First-principles data

formula  case  functional  remark  result
CH₃CH₂OH(a) → CH₂CH₂OH(a) + H(a) on the Rh(111) surface with a preadsorbed chlorine density of 6.0 atoms/nm²  simulation cell of 1.01 nm² in the surface plane  rev-vdW-DF2  this method missed its lab check on clean surfaces' barriers; any barrier to entering the layer is left out  transition-state energy relative to the gas-phase reactant 0.00 eV
bare monoclinic HfO2(-111)  Si atom (in C4H12NSi; bonded to 2 H and N, and to O of the surface) of reacted SiH2(NHtBu)2 (split into C4H12NSi (on Hf and O) and C4H10N (on Hf)), coverage 0.76 per nm²  PBEsol ΔSCF on r2SCAN+rVV10 geometries  its lab check passed, but had no case like this; other products may be lower  Si 2p3/2 binding energy (referenced to the vacuum level of the adsorbate-free surface, calibrated to one measured line) 107.04 eV
bare W(110) slab  surface W atom (bonded to 10 W, and to 2 C of the adsorbate; 0.1 Å above the adsorbate-free surface's top heavy atom; one of 2 alike) beside the adsorbed product of the step RuCp2 → Ru(C5H5)* + C5H5*, 0.88 nm⁻² coverage  r2SCAN+rVV10  the product may have lower forms  shortest W–W bond length 2.72 angstrom; maximum W–W bond length 3.21 angstrom; shortest W–C_ads bond distance 2.14 angstrom; max. W-C bond length (substrate-adsorbate) 2.51 angstrom
wurtzite Al0.75Sc0.25N with Si on 8.33% of the cation sites and C on 8.33% of the anion sites  stress-free, one quasi-random Al32Sc12Si4C4N44 cell, single domain  r2SCAN+rVV10  -  frozen-ion piezoelectric stress coefficient e33 -0.49 C/m²; e33, ionic part 2.91 C/m²; frozen-ion elastic constant C33 395 GPa